Computed values

Calculations on Sc3Ir2Cd3 (space group P-62m) with MACE-MPA-0 (machine-learned potential) yield an average volume per atom of 19.6 A^3/atom.
Calculations on anti-La2O3-type Mg3N2 (under biaxial strain of +1.5% in the (11-20) plane) with MACE-MPA-0 (machine-learned potential) yield an average volume per atom of 11.8 A^3/atom.
Calculations on Al4AsGaSb4 (space group Imm2, orthorhombic) (at p = 1 GPa) with PET-OMAD-S+D3(BJ) (machine-learned potential) yield an average volume per atom of 26.4 A^3/atom.
With PET-OMAD-S (machine-learned potential), we obtain for AsGa3N2 (space group I-4m2, tetragonal) an average volume per atom of 14.5 A^3/atom.